Ti3GeSi2 [Pnma] | r²SCAN | incompressibility 149 GPa
MnP-type molybdenum monoarsenide [Pnma] | r2SCAN+rVV10 | atomic volume 16.1 A^3/atom
Zn8B12O25 [Amm2] | r2SCAN+rVV10 | self-trapped electron level depth 1.78 eV | self-trapping energy E_ST for electrons 0.74 eV | energy level below the CBM of an electron self-trapped on Zn 1.78 eV
BiHf2Ti9O24 [P2] | HSE | net magnetization 0.00 μB per atom
KVO3 (potassium metavanadate) [Pbcn] | r²SCAN | incompressibility 29 GPa; vs measured: KVO3 (Pbcm): bulk modulus 84.7 GPa (single crystal, isothermal, linear P-V fit, single-crystal XRD)
BaTa2Se4 [Pbcm] | r²SCAN | net magnetization 0.00 μB per atom
Ag3ScSb2S6 [R3] | r2SCAN+rVV10 | net magnetization 0.00 μB per atom
Bi2Sc4N3 [P-3m1] | r²SCAN | crystallographic density D_x 6.85 g cm⁻³ | formation energy with respect to competing phases 72 meV atom⁻¹ | cohesive energy (E_coh) 5.46 eV atom⁻¹ | N(E_F) 0.17 per eV per atom
BaBi2O6 [P-31m] | vdW-DF-cx | crystallographic density D_x 6.88 g cm⁻³
Al4Ge3Sb4SiO24 [Cmm2] | r2SCAN+rVV10 | m_e* 0.36 mₑ
Si3As2H6 [I213] | r²SCAN | enthalpy of formation -0.03 eV atom⁻¹
Nb2Mo2O11 [Imm2] | DD-r2SCANH with spin-orbit coupling | theoretical VBM–CBM gap 3.81 eV
BaLaAlOsSiO3 [P4/nmm] | r²SCAN | enthalpy of formation -2.36 eV atom⁻¹
Sm2Ge2O7 (samarium pyrogermanate) [Fd-3m] | HSE (remark: 4f moments left out) | net magnetization 0.00 μB per atom
GeSb4S7 [C2/m] | vdW-DF-cx | theoretical smallest direct gap 0.70 eV
SrRu2Ge2 [I4/mmm], (001) surface, another cut | r²SCAN | surface energy 1.11 J/m2
Mg2ZnBeTe4 [Pmn21] | r²SCAN | crystallographic density D_x 4.46 g cm⁻³ | formation energy with respect to competing phases 34 meV atom⁻¹ | cohesive energy (E_coh) 2.97 eV atom⁻¹
Ag2Ga3AlO6(OH)2 [Pm], point defect Zn_{Ga} | the study of a defect (r2SCAN+rVV10, against HSE06's band edges) | E_f(defect) at E_F = (E_V + E_C)/2 for the most favorable chemical potentials 0.62 eV
CsZnIn2As3 [P42/mmc] | r2SCAN+rVV10 | atomic volume 28.6 A^3/atom
NaYTiNbO6F (210) [P4122] | r²SCAN (remark: a learned potential puts a cut that couldn't be used 0.18 J/m² lower; the crystal distorts in a learned potential) | EA (semi-local DFT) 3.03 eV | ionization potential (semilocal DFT) 6.40 eV
Ba2Nb7O8Se2 [I4/mmm] | r²SCAN | incompressibility 120 GPa
Sr3GeO [P63/mmc], (11-21) surface | r²SCAN | electron work function 2.57 eV
Ni8Ge8Te7SeO48 [P312] | r2SCAN+U | atomic volume 10.5 A^3/atom
CuNbO3 [C2/c] | r²SCAN | shear modulus of elasticity 24 GPa | tensile modulus 65 GPa